First-principles data

- Ba3Al2Si2 [Immm], (010) surface, 12.5 Å film: DFT-PBE electron work function 1.80 eV
- ZrTiSi2 [P21/m], (010) surface, 7.4 Å film: DFT-r2SCAN electron work function 3.72 eV
- HfSTe [P3m1], nanosheet, 4 layers: DFT (LDA) (remark: doubtful) electron work function 4.89 eV
- NiS2 [Pnma], (001) surface, 11.1 Å film: WC electron work function 5.02 eV